tetragonal Hf4Zr2SiN8 (space group I4/mmm) by DFT (r2SCAN) → density 9.67 g/cc, formation energy with respect to competing phases 158 meV/atom, cohesive energy 7.00 eV atom⁻¹, total DOS at the Fermi energy 0.20 per eV per atom
orthorhombic indium aluminum phosphide InAl2P3 (space group Cmc2_1) by r²SCAN+rVV10 → density 3.31 g/cc, formation energy with respect to competing phases 3 meV/atom, cohesive energy 4.07 eV atom⁻¹
monoclinic cesium potassium lanthanum fluoride Cs2KLaF6 (space group P2_1/c) by DFT (r2SCAN) → density 4.08 g/cc, cohesive energy 4.68 eV atom⁻¹
tetragonal Co2Ni5Al intermetallic (space group I4/mmm) by DFT (r2SCAN) → density 8.43 g/cc, formation energy with respect to competing phases 33 meV/atom, cohesive energy 4.73 eV atom⁻¹, total DOS at the Fermi energy 0.84 per eV per atom
monoclinic uranium zirconium carbide UZr2C3 (space group C2/m) by DFT (r2SCAN) → density 9.14 g/cc, formation energy with respect to competing phases 3 meV/atom, cohesive energy 7.38 eV atom⁻¹, total DOS at the Fermi energy 0.51 per eV per atom
monoclinic MnIn16Ga18SiAs36 (space group Pm) by r²SCAN+rVV10 → density 5.44 g/cc, formation energy with respect to competing phases 31 meV/atom, cohesive energy 3.36 eV atom⁻¹, total DOS at the Fermi energy 0.00 per eV per atom
Cs2W2O7 (space group P-1) by r²SCAN+U+rVV10 → density 6.67 g/cc, formation energy with respect to competing phases 8 meV/atom
Ta2In (space group P4/nmm) by r²SCAN+rVV10 → density 13.63 g/cc, formation energy with respect to competing phases 125 meV/atom, cohesive energy 6.26 eV atom⁻¹, total DOS at the Fermi energy 1.02 per eV per atom
alpha-germanium monosulfide by rev-vdW-DF2 → density 4.23 g/cc [observed: density 4.24 g/cm³ (orthorhombic)]
orthorhombic cesium cadmium telluride Cs2CdTe2 (space group Ibam) by r²SCAN+rVV10 → density 4.69 g/cc, formation energy with respect to competing phases -42 meV/atom, cohesive energy 2.67 eV atom⁻¹
triclinic Li3CuMgBeAl4Se2S8 (space group P1) by DFT (r2SCAN) → density 2.68 g/cc, formation energy with respect to competing phases 36 meV/atom, cohesive energy 4.15 eV atom⁻¹
Na3Bi4Te8 (space group P-3m1) by r²SCAN+rVV10 → density 6.52 g/cc, formation energy with respect to competing phases 40 meV/atom, cohesive energy 2.76 eV atom⁻¹, total DOS at the Fermi energy 0.43 per eV per atom
tetragonal cesium silver telluride CsAgTe (space group P4/nmm) by DFT (r2SCAN) → density 5.66 g/cc, formation energy with respect to competing phases 49 meV/atom, cohesive energy 2.68 eV atom⁻¹
orthorhombic MgAl2SiN4 (space group Pmn2_1) by DFT (r2SCAN) → density 3.21 g/cc, formation energy with respect to competing phases 4 meV/atom, cohesive energy 5.59 eV atom⁻¹
hexagonal La4Cu3Si3I (space group P-6m2) by DFT (r2SCAN) → density 6.00 g/cc, formation energy with respect to competing phases -3 meV/atom, cohesive energy 4.70 eV atom⁻¹, total DOS at the Fermi energy 0.64 per eV per atom
TaMnAl6 (space group P4/mmm) by DFT (r2SCAN) → density 5.56 g/cc, formation energy with respect to competing phases 13 meV/atom, cohesive energy 4.38 eV atom⁻¹, total DOS at the Fermi energy 0.20 per eV per atom
rhombohedral lanthanum scandium oxide LaSc2O4 (space group R-3m) by DFT (r2SCAN) → density 4.71 g/cc, formation energy with respect to competing phases 135 meV/atom, total DOS at the Fermi energy 0.21 per eV per atom
rhombohedral hafnium gallium carbide Hf2GaC (space group R-3m) by DFT (r2SCAN) → density 11.25 g/cc, cohesive energy 6.56 eV atom⁻¹, total DOS at the Fermi energy 0.394 per eV per atom
orthorhombic Fe2As (diiron arsenide) (space group Amm2) by DFT (r2SCAN) → density 7.74 g/cc, formation energy with respect to competing phases 110 meV/atom, cohesive energy 4.03 eV atom⁻¹, total DOS at the Fermi energy 0.44 per eV per atom
zincblende cadmium telluride (space group F-43m) by r²SCAN+rVV10 → density 5.76 g/cc, cohesive energy 2.43 eV atom⁻¹ [observed: density 5.8569 g/cm³ (sphalerite, 298 K, X-ray density), cohesive energy 99 kcal/mol (ZnS type, atomization enthalpy at 298 K, thermochemical cycle)]
scheelite-type yttrium orthovanadate (space group I4_1/a) by r²SCAN+U → density 4.78 g/cc, formation energy with respect to competing phases 22 meV/atom [observed: YVO4 (zircon, I41/amd): density 4.23 g/cm³ (single crystal)]
Ag20Bi3RuF32 (space group I-4) by HSEsol → density 7.60 g/cc, formation energy with respect to competing phases 37 meV/atom
orthorhombic strontium magnesium oxide SrMg23O24 (space group Cmmm) by hybrid DFT (HSE06) → density 3.70 g/cc, formation energy with respect to competing phases 55 meV/atom
monoclinic Ca2MgScAlSiO8 (space group P2_1/m) by DFT (r2SCAN) → density 3.14 g/cc, formation energy with respect to competing phases 29 meV/atom, cohesive energy 6.27 eV atom⁻¹
monoclinic silver scandium indium sulfide Ag2ScInS4 (space group P2/m) by r²SCAN+rVV10 → density 5.33 g/cc, formation energy with respect to competing phases 50 meV/atom, cohesive energy 4.12 eV atom⁻¹
rhombohedral Rb6ZnAs2Te (space group R-3m) by r²SCAN+rVV10 → density 3.29 g/cc, formation energy with respect to competing phases 1 meV/atom, cohesive energy 2.27 eV atom⁻¹
orthorhombic Ga3BAs4 (space group Pmn2_1) by DFT (r2SCAN) → density 5.36 g/cc, formation energy with respect to competing phases 79 meV/atom, cohesive energy 3.57 eV atom⁻¹
rhombohedral Ra2Pt intermetallic (space group R3m) by r²SCAN+rVV10 → density 7.62 g/cc, formation energy with respect to competing phases 159 meV/atom, cohesive energy 3.59 eV atom⁻¹, total DOS at the Fermi energy 0.58 per eV per atom
rhombohedral zirconium aluminum lead nitride Zr4AlPb2N2 (space group R3m) by DFT (r2SCAN) → density 7.86 g/cc, formation energy with respect to competing phases 96 meV/atom, cohesive energy 5.61 eV atom⁻¹, total DOS at the Fermi energy 0.39 per eV per atom
orthorhombic titanium tungsten oxide TiWO4 (space group Cmmm) by r²SCAN+U → density 7.41 g/cc, formation energy with respect to competing phases 20 meV/atom
Tm2O3 (space group Ia-3) by DFT (r2SCAN) → density 9.15 g/cc, formation energy with respect to competing phases -627 meV/atom [observed: density 8.77 g/cm³ (cubic)]
orthorhombic LuNiIn2 intermetallic (space group Cmcm) by DFT (r2SCAN) → density 9.70 g/cc, formation energy with respect to competing phases -4 meV/atom, cohesive energy 3.92 eV atom⁻¹, total DOS at the Fermi energy 0.37 per eV per atom